Computed values

crystal  space group  functional  remark  energy of mixing from HgZnSSe and HgZnSTe in the Cm structure [meV/atom]
monoclinic Zn2Hg2S2TeSe  Cm  DFT (LDA)  doubtful: it includes the strain energy of another functional's geometry  6.381